Calculated properties

r2SCAN+rVV10 gives the (10-11) surface of Fe2CoNi2 (R-3m) (4.3 Å film) (remark: doubtful: it includes the strain energy of another functional's geometry) a surface energy of 2.71 J/m2.

r2SCAN gives the V3WAl2C2(11-20) surface (P3m1, no. 156) (film 4.4 angstroms in thickness) a mean distance to the nearest neighbour of 2.122 Å, a distance between the film's outermost nuclei of 3.045 Å and a shortest distance between two atoms of 1.915 Å.